First-principles data

Q: What does r2SCAN ΔSCF on r2SCAN+rVV10 geometries give for a surface Ni atom (bonded to H and 9 Ni, and to N of the adsorbate; 0.2 Å above the adsorbate-free surface's top heavy atom) beside the adsorbed product of the step NH3 → NH2* + H* (NH3 dissociates at a bond to H) on bare Ni(111) surface (surface coverage 1.20 nm⁻²) (remark: its calibration, in a metal, may not carry over; the product may have lower forms; about the mean of a spin-split line)?
A: The Ni 2p3/2 binding energy (referenced to the Fermi level, calibrated to one measured line) is 852.28 eV.

Task: estimate the PBEsol ΔSCF on r2SCAN+rVV10 geometries result for a Ni atom (in C3NiO3; bonded to 3 C, and to 3 Rh of the surface) of the adsorbed product of the step Ni(CO)4 → Ni(CO)3* + CO* on bare Rh(111) surface (surface coverage 1.01 nm⁻²) (remark: its lab check passed, but had no case like this; its calibration, in a metal, may not carry over; the product may have lower forms; less sure for a transition metal in a compound).
Answer: Ni 2p3/2 binding energy (referenced to the Fermi level, calibrated to one measured line) 853.04 eV

Task: estimate the HSE06 ΔSCF on r2SCAN+rVV10 geometries result for a Ni atom (in CHNiO2; bonded to 2 O and C, and to 2 O of the surface) of the adsorbed product of the step O-Ni(C5H5)* + HCOOH → O-Ni(O2CH)* + CpH (earlier: NiCp2 binds at O-H and loses Cp as CpH) on α-cristobalite SiO2(101) with 4.9 Q³ silanols/nm² (surface coverage 0.61 nm⁻²) (remark: its lab check passed, but had no case like this; its calibration, in a metal, may not carry over; the product may have lower forms; less sure, as electrons probably drifted into a level that the hole pulls down; about the mean of a spin-split line; functionals disagree widely; less sure for a transition metal in a compound).
Answer: EB(Ni 2p3/2) (adsorbate-free surface E_vac = 0, calibrated to one experimental line) 862.97 eV

Task: estimate the RPBE ΔSCF on r2SCAN+rVV10 geometries result for a surface Ni atom (bonded to 4 Si, and to Cl of the adsorbate; 0.1 Å above the adsorbate-free surface's top heavy atom) beside intact adsorbed WCl5 on pristine NiSi(010) in the Pnma setting with b as the smallest lattice parameter (surface coverage 0.89 nm⁻²) (remark: its lab check passed, but had no case like this; the thin slab distorts; the surface is metastable, as it has a lower form; its calibration, in a metal, may not carry over; at best metastable, as a reacted form is lower).
Answer: Ni 2p3/2 binding energy (referenced to the Fermi level, calibrated to one measured line) 852.81 eV